First-principles data

An O atom (neighbours Ga at 1.86 Å (which has 3 O), Ga at 1.88 Å (4 O), In at 2.24 Å (6 O); 3.08 Å from the defect) at an O vacancy (charge +1; the missing O was bonded to 1 Ga and 2 Zn; nearest metals Ga at 1.9 Å, Zn at 2.3 Å, Zn at 2.3 Å, Zn at 3.1 Å and In at 3.7 Å) in InGaZnO₄ in a low-density amorphous state at 5.24 g/cm³ was studied in HSE06 on r2SCAN geometries (remark: not checked against measurements; a learned potential made the glass; this form is never the stable one in HSE06), where its ¹⁷O isotropic hfcc equals -88.0 MHz, its ¹⁷O HFC tensor principal value of least magnitude equals -79.0 MHz, its intermediate-magnitude principal value of the ¹⁷O hyperfine tensor equals -80.0 MHz and its largest-magnitude principal component of the oxygen-17 hyperfine interaction equals -106 MHz.
Within LAK on r2SCAN geometries, an O atom (neighbours Zn at 1.94 Å (which has 4 O), Zn at 1.95 Å (4 O), In at 2.19 Å (6 O), In at 2.23 Å (6 O); 4.45 Å from the defect) at interstitial H (charge 0; as H on metal; nearest metals Zn at 1.7 Å, In at 1.8 Å, Zn at 2.7 Å, Ga at 3.3 Å and In at 3.4 Å) in amorphous 1:1:2 indium-gallium-zinc oxide (remark: a learned potential made the glass; the structure isn't a minimum in HSE06; this form is never the stable one in HSE06) is found to have a ¹⁷O isotropic hfcc of -16.2 MHz, a ¹⁷O HFC tensor principal value of least magnitude of 2.7 MHz, an intermediate-magnitude principal value of the ¹⁷O hyperfine tensor of 2.9 MHz and a largest-magnitude principal component of the oxygen-17 hyperfine interaction of -54.1 MHz.
Within LAK on r2SCAN geometries, an O atom (neighbours Ga at 1.86 Å (which has 3 O), Ga at 1.86 Å (5 O), Ga at 2.00 Å (6 O); 2.69 Å from the defect) at an O vacancy (charge +1; the missing O was bonded to 3 Ga; nearest metals Ga at 1.7 Å, Ga at 1.9 Å, Ga at 2.1 Å, Ga at 2.8 Å and Zn at 3.1 Å) in amorphous oxide of Ga and Zn in the atomic ratio 5:1 (remark: not checked against measurements; a learned potential made the glass; this form is never the stable one in HSE06) is found to have a ¹⁷O isotropic hfcc of -53.9 MHz, a ¹⁷O HFC tensor principal value of least magnitude of -46.9 MHz, an intermediate-magnitude principal value of the ¹⁷O hyperfine tensor of -47.1 MHz and a largest-magnitude principal component of the oxygen-17 hyperfine interaction of -67.8 MHz.
An O atom (neighbours Ga at 1.89 Å (which has 4 O), Ga at 1.89 Å (4 O), Ga at 1.90 Å (3 O); 2.52 Å from the defect) at an O vacancy holding one H (charge 0; as H on metal; the missing O was bonded to 3 Ga; nearest metals Ga at 1.7 Å, Ga at 1.9 Å, Ga at 2.5 Å, Ga at 3.3 Å and Ga at 3.3 Å) in Ga₂O₃ with an amorphous structure was studied in r²SCAN (remark: not checked against measurements; a learned potential made the glass; this form is never the stable one in HSE06), where its ¹⁷O isotropic hfcc equals -66.4 MHz, its ¹⁷O HFC tensor principal value of least magnitude equals -56.9 MHz, its intermediate-magnitude principal value of the ¹⁷O hyperfine tensor equals -57.4 MHz and its largest-magnitude principal component of the oxygen-17 hyperfine interaction equals -84.9 MHz.
An O atom (neighbours Ga at 1.90 Å (which has 4 O), Ga at 1.96 Å (4 O), Zn at 1.99 Å (3 O), Zn at 2.19 Å (4 O); 2.9 Å from the defect) at an O vacancy holding one H (charge 0; as H on metal; the missing O was bonded to 1 Ga and 2 Zn; nearest metals Ga at 1.6 Å, Zn at 1.7 Å, Zn at 2.3 Å, Ga at 3.2 Å and Ga at 3.4 Å) in amorphous oxide of Ga and Zn in the atomic ratio 1:1 was studied in HSE06 on r2SCAN geometries (remark: not checked against measurements; a learned potential made the glass; this form is never the stable one in HSE06), where its ¹⁷O isotropic hfcc equals -31.7 MHz, its ¹⁷O HFC tensor principal value of least magnitude equals -23.3 MHz, its intermediate-magnitude principal value of the ¹⁷O hyperfine tensor equals -23.8 MHz and its largest-magnitude principal component of the oxygen-17 hyperfine interaction equals -47.9 MHz.
Within HSE06 on r2SCAN geometries, an O atom (neighbours Ga at 1.90 Å (which has 3 O), Ga at 1.91 Å (5 O), Zn at 2.09 Å (5 O), In at 2.28 Å (6 O); 2.95 Å from the defect) at an O vacancy (charge +1; the missing O was bonded to 2 Ga and 1 Zn; nearest metals Ga at 1.7 Å, Zn at 2.0 Å, Ga at 2.6 Å, Zn at 3.4 Å and Ga at 3.5 Å) in amorphous 1:2:1 indium-gallium-zinc oxide (remark: not checked against measurements; a learned potential made the glass; this form is never the stable one in HSE06) is found to have a ¹⁷O isotropic hfcc of -39.0 MHz, a ¹⁷O HFC tensor principal value of least magnitude of -31.4 MHz, an intermediate-magnitude principal value of the ¹⁷O hyperfine tensor of -31.5 MHz and a largest-magnitude principal component of the oxygen-17 hyperfine interaction of -54.3 MHz.
Within HSE06 on r2SCAN geometries, an O atom (neighbours Ga at 1.85 Å (which has 4 O), Ga at 1.90 Å (3 O), Zn at 1.94 Å (5 O); 3.06 Å from the defect) at an O vacancy (charge +1; the missing O was bonded to 1 Ga and 3 Zn; nearest metals Ga at 2.0 Å, Zn at 2.2 Å, Zn at 2.3 Å, Zn at 2.7 Å and Zn at 3.3 Å) in amorphous oxide of Ga and Zn in the atomic ratio 1:2 (remark: not checked against measurements; a learned potential made the glass; this form is never the stable one in HSE06) is found to have a ¹⁷O isotropic hfcc of -62.8 MHz, a ¹⁷O HFC tensor principal value of least magnitude of -53.3 MHz, an intermediate-magnitude principal value of the ¹⁷O hyperfine tensor of -53.3 MHz and a largest-magnitude principal component of the oxygen-17 hyperfine interaction of -81.7 MHz.